Simulation summary

Task: estimate the ωB97X-D3(BJ) result for the protonolysis reaction AlF3(g) + CH3CH2OH(g) → Al(CH3CH2O)F2(g) + HF(g).
Answer: Al-O distance (new bond in the first product) 1.67 Å, Al-O Mayer bond order (new bond in the first product) 1.24, Hirshfeld charge on the Al in the first product 0.79 e, H-F distance (new bond in the second product) 0.93 Å and H-F Mayer bond order (new bond in the second product) 0.97

Task: estimate the ωB97X-D3(BJ) result for the reactant complex of the gas-phase ligand exchange TaH(CH3O)4 + AlH3 → TaH2(CH3O)3 + AlH2(CH3O) (singlet).
Answer: Al-O distance (bond that the reaction forms) 3.17 Å and Al-O Mayer bond order (bond that the reaction forms) 0.00